Calculated properties

- cubic Ta [Im$\bar{3}$m], vacancy-trapped chlorine: PBEsol on rescaled r2SCAN geometries (remark: not checked against measurements) log₁₀ c$_{v}$ for 50% Cl trapping at 100 °C (c$_{v}$ in vacancies per host atom) -46.1, log₁₀ c$_{v}$ for 50% Cl trapping at 400 °C (c$_{v}$ in vacancies per host atom) -25.9, log₁₀ c$_{v}$ for 50% Cl trapping at 800 °C (c$_{v}$ in vacancies per host atom) -16.6
- Ta2N [P-31m], Cl trapped at a vacancy of Ta: r2SCAN+rVV10 on rescaled r2SCAN geometries (remark: not checked against measurements; the lowest interstitial has a host atom off its site, which may take a high barrier to reach) log₁₀ c$_{v}$ for 50% Cl trapping at 100 °C (c$_{v}$ in vacancies per host atom) -66.7, log₁₀ c$_{v}$ for 50% Cl trapping at 400 °C (c$_{v}$ in vacancies per host atom) -37.3, log₁₀ c$_{v}$ for 50% Cl trapping at 800 °C (c$_{v}$ in vacancies per host atom) -23.7
- ScAl [Pm-3m], Cl trapped at a vacancy of Sc: r2SCAN (remark: not checked against measurements) log₁₀ c$_{v}$ for 50% Cl trapping at 100 °C (c$_{v}$ in vacancies per host atom) -16.3, log₁₀ c$_{v}$ for 50% Cl trapping at 400 °C (c$_{v}$ in vacancies per host atom) -9.7, log₁₀ c$_{v}$ for 50% Cl trapping at 800 °C (c$_{v}$ in vacancies per host atom) -6.6
- TiN [Fm-3m], Cl trapped at a vacancy of N: r2SCAN+rVV10 on rescaled r2SCAN geometries (remark: not checked against measurements; the small cell strains the interstitial, raising its energy) log₁₀ c$_{v}$ for 50% Cl trapping at 100 °C (c$_{v}$ in vacancies per host atom) -95.7, log₁₀ c$_{v}$ for 50% Cl trapping at 400 °C (c$_{v}$ in vacancies per host atom) -52.7, log₁₀ c$_{v}$ for 50% Cl trapping at 800 °C (c$_{v}$ in vacancies per host atom) -32.7
- Ni3Al [Pm-3m], Cl trapped at a vacancy of Al: r2SCAN (remark: not checked against measurements; run without spin, though r2SCAN would give the crystal moments; the small cell strains the interstitial, raising its energy) log₁₀ c$_{v}$ for 50% Cl trapping at 100 °C (c$_{v}$ in vacancies per host atom) -52.9, log₁₀ c$_{v}$ for 50% Cl trapping at 400 °C (c$_{v}$ in vacancies per host atom) -30.0, log₁₀ c$_{v}$ for 50% Cl trapping at 800 °C (c$_{v}$ in vacancies per host atom) -19.3
- cubic PtAl$_{2}$ [Fm$\bar{3}$m], Cl bound to the Al vacancy: r2SCAN+rVV10 on rescaled r2SCAN geometries (remark: not checked against measurements; a lower, broken-up form of the interstitial isn't counted) log₁₀ c$_{v}$ for 50% Cl trapping at 100 °C (c$_{v}$ in vacancies per host atom) -34.4, log₁₀ c$_{v}$ for 50% Cl trapping at 400 °C (c$_{v}$ in vacancies per host atom) -18.6, log₁₀ c$_{v}$ for 50% Cl trapping at 800 °C (c$_{v}$ in vacancies per host atom) -11.2
- tetragonal Ru$_{2}$Al$_{3}$ [I4/mmm], Cl bound to the Al vacancy, lowest-energy Al site: r2SCAN+rVV10 on rescaled r2SCAN geometries (remark: not checked against measurements) log₁₀ c$_{v}$ for 50% Cl trapping at 100 °C (c$_{v}$ in vacancies per host atom) -63.9, log₁₀ c$_{v}$ for 50% Cl trapping at 400 °C (c$_{v}$ in vacancies per host atom) -35.7, log₁₀ c$_{v}$ for 50% Cl trapping at 800 °C (c$_{v}$ in vacancies per host atom) -22.6
- AuAl2 [Fm-3m], Cl trapped at a vacancy of Al: r2SCAN (remark: not checked against measurements) log₁₀ c$_{v}$ for 50% Cl trapping at 100 °C (c$_{v}$ in vacancies per host atom) -30.1, log₁₀ c$_{v}$ for 50% Cl trapping at 400 °C (c$_{v}$ in vacancies per host atom) -16.5, log₁₀ c$_{v}$ for 50% Cl trapping at 800 °C (c$_{v}$ in vacancies per host atom) -10.1
- cubic Mo$_{3}$Al [Pm$\bar{3}$n], Cl bound to the Al vacancy: PBEsol on rescaled r2SCAN geometries (remark: not checked against measurements) log₁₀ c$_{v}$ for 50% Cl trapping at 100 °C (c$_{v}$ in vacancies per host atom) -78.1, log₁₀ c$_{v}$ for 50% Cl trapping at 400 °C (c$_{v}$ in vacancies per host atom) -44.2, log₁₀ c$_{v}$ for 50% Cl trapping at 800 °C (c$_{v}$ in vacancies per host atom) -28.5
- tetragonal TiAl$_{3}$ [I4/mmm], Cl bound to the Ti vacancy: RPBE on rescaled r2SCAN geometries (remark: not checked against measurements) log₁₀ c$_{v}$ for 50% Cl trapping at 100 °C (c$_{v}$ in vacancies per host atom) -42.6, log₁₀ c$_{v}$ for 50% Cl trapping at 400 °C (c$_{v}$ in vacancies per host atom) -24.1, log₁₀ c$_{v}$ for 50% Cl trapping at 800 °C (c$_{v}$ in vacancies per host atom) -15.5
- cubic CoAl [Pm$\bar{3}$m], Cl bound to the Al vacancy: PBEsol on rescaled r2SCAN geometries (remark: not checked against measurements; run without spin, though r2SCAN would give the crystal moments; the small cell strains the interstitial, raising its energy) log₁₀ c$_{v}$ for 50% Cl trapping at 100 °C (c$_{v}$ in vacancies per host atom) -73.5, log₁₀ c$_{v}$ for 50% Cl trapping at 400 °C (c$_{v}$ in vacancies per host atom) -41.0, log₁₀ c$_{v}$ for 50% Cl trapping at 800 °C (c$_{v}$ in vacancies per host atom) -26.0
- cubic W [Im$\bar{3}$m], vacancy-trapped chlorine: RPBE on rescaled r2SCAN geometries (remark: not checked against measurements) log₁₀ c$_{v}$ for 50% Cl trapping at 100 °C (c$_{v}$ in vacancies per host atom) -95.7, log₁₀ c$_{v}$ for 50% Cl trapping at 400 °C (c$_{v}$ in vacancies per host atom) -53.5, log₁₀ c$_{v}$ for 50% Cl trapping at 800 °C (c$_{v}$ in vacancies per host atom) -33.9
- cubic RuSi [Pm$\bar{3}$m], Cl bound to the Si vacancy: PBEsol on rescaled r2SCAN geometries (remark: not checked against measurements; the small cell strains the interstitial, raising its energy) log₁₀ c$_{v}$ for 50% Cl trapping at 100 °C (c$_{v}$ in vacancies per host atom) -73.9, log₁₀ c$_{v}$ for 50% Cl trapping at 400 °C (c$_{v}$ in vacancies per host atom) -41.1, log₁₀ c$_{v}$ for 50% Cl trapping at 800 °C (c$_{v}$ in vacancies per host atom) -25.9
- hexagonal TaN [P$\bar{6}$2m], Cl bound to the Ta vacancy, lowest-energy Ta site: r2SCAN+rVV10 on rescaled r2SCAN geometries (remark: not checked against measurements; the small cell strains the interstitial, raising its energy; includes the vacancy's move to another kind of site) log₁₀ c$_{v}$ for 50% Cl trapping at 100 °C (c$_{v}$ in vacancies per host atom) -51.6, log₁₀ c$_{v}$ for 50% Cl trapping at 400 °C (c$_{v}$ in vacancies per host atom) -28.7, log₁₀ c$_{v}$ for 50% Cl trapping at 800 °C (c$_{v}$ in vacancies per host atom) -18.0
- cubic RuAl [Pm$\bar{3}$m], Cl bound to the Ru vacancy: r2SCAN (remark: not checked against measurements) log₁₀ c$_{v}$ for 50% Cl trapping at 100 °C (c$_{v}$ in vacancies per host atom) -49.8, log₁₀ c$_{v}$ for 50% Cl trapping at 400 °C (c$_{v}$ in vacancies per host atom) -28.5, log₁₀ c$_{v}$ for 50% Cl trapping at 800 °C (c$_{v}$ in vacancies per host atom) -18.6